With r²SCAN, we obtain for Ge4 Sn1 Te5 (Cm) (+1.2% biaxial strain in the (001) plane) an average volume per atom of 29 Å^3/atom. Calculations on Al2 B3 N2 P3 (Cm) (+3% uniaxial strain along [010]) with MACE-MPA-0 (machine-learned potential) yield an average volume per atom of 12 Å^3/atom.